DFT results

Within PBEsol, Be₃CdHg₃S₇ (R3m) is found to have a volume of 20 Å³ per atom.
Within HSE06, MgPd6In (P4/mmm) is found to have a calculated band gap of 0.0 eV.
Within LDA, Sc₂In₂Al₃N₇ (Cm) (remark: doubtful: it includes the strain energy of another functional's geometry) is found to have a formation energy of -1.4 eV per atom.
Within MS0, Hf₄CAs (I4₁md) is found to have a volume of 19 Å³ per atom.
Within PET-OMat-S (machine-learned potential), Na₂MoF₆ (P3̄1m) (under biaxial strain of +0.75% in the (101̄0) plane) is found to have a volume of 14 Å³ per atom.
Within optB88-vdW, SeO₂ (Pmc2₁) (under biaxial strain of +0.75% in the (100) plane) is found to have a calculated band gap of 3.8 eV.
C₁₆H₄Br₄N₄ (P1̄) (under biaxial strain of +1.2% in the (100) plane) was studied in HSEsol, where its calculated band gap equals 2.3 eV.
Within HSEsol, Ru₆Al₅P (Immm) is found to have a density of states within about 0.4 eV of the Fermi level of 0.417 states/eV per atom.